amorphous InGaZnO4, O atom (bonded to 2 In and 1 Ga; 3.24 Å from the defect) at an O vacancy (charge +2; the missing O was bonded to 2 In and 1 Ga; nearest metals In at 2.3 Å, Ga at 2.9 Å, In at 3.0 Å, Ga at 3.7 Å and Ga at 3.8 Å) by LAK on r²SCAN geometries (remark: such values missed their lab check; a learned potential made the glass) -> ¹⁷O quadrupole coupling C_Q (eQV_zz/h) 4.01 MHz